Computed values

BN in No. 216, CTB on (111), rotation twin, with 2×10²⁰ mobile holes per cubic centimetre by HSE06 on r2SCAN geometries (remark: not checked against measurements; the cell has little or no gap) -> fault energy per unit area 94.5 mJ/m²
LuRuB4 in No. 55, relaxed using the r2SCAN functional, c the shortest axis and b the longest by LAK + Boltzmann transport with a constant mean free path (remark: not checked against measurements) -> orbital contribution to the transverse MR ratio (3-axis avg., B·λ = 100 T·nm) 1.1 %, orbital contribution to the transverse MR ratio (3-axis avg., B·λ = 1000 T·nm) 38 %, orbital LMR at B × MFP = 100 T nm (mean of three axes) 0.25 %, orbital LMR at B × MFP = 1000 T nm (mean of three axes) 6.4 %
chlorine substituting for oxygen in amorphous In2O3, n-type limit (E_F at the CBM), ½Cl2 and ½O2 reservoirs, O site with pre-defect bonds to In of 2.12, 2.15, 2.17 and 2.47 Å by HSE06 (relaxed in HSE06) (remark: a learned potential made the glass; not checked against measurements; one site in one model) -> E_f (q = +1) 1.02 eV
zb-ZnO:Ti with Ti on 2.08% of cation sites and compensating cation vacancies on 2.08%, fully relaxed, single Zn46TiO48 SQS by HSE06 on r2SCAN+rVV10 geometries (remark: not checked against measurements) -> total energy relative to the wurtzite structure 25.0 meV per formula unit